First-principles data

According to hybrid DFT (HSE06), InPd₂Ti (Fm-3m) (remark: doubtful: it includes the strain energy of another functional's geometry) has an enthalpy of formation of -0.73 eV atom⁻¹.

At the DFT (LDA) level, BaZnSe2 (P42/m) shows an enthalpy of formation of -1.24 eV atom⁻¹.

According to rVV10, a freestanding sheet of Se₅Sn (C2/m) (1 layer thick) has an enthalpy of formation of 0.05 eV atom⁻¹.

According to vdW-DF2, In₃Pt₄Rh₂Sn₅ (Pm) (remark: doubtful: it includes the strain energy of another functional's geometry) has an enthalpy of formation of -0.24 eV atom⁻¹.

At the DFT (r2SCAN) level, Ge₂Pt₅Si₃Ti₅ (Imm2) shows an enthalpy of formation of -1.03 eV atom⁻¹.

At the hybrid DFT (HSE06) level, Ag₃Nb₄ (P6/mmm) shows an enthalpy of formation of 0.37 eV atom⁻¹.

According to hybrid DFT (HSE06), CuInSn (F-43m) (remark: doubtful: it includes the strain energy of another functional's geometry) has an enthalpy of formation of -0.02 eV atom⁻¹.

At the DFT (r2SCAN) level, Cr₁₂Pd₃Rh (Fm-3) shows an enthalpy of formation of 0.43 eV atom⁻¹.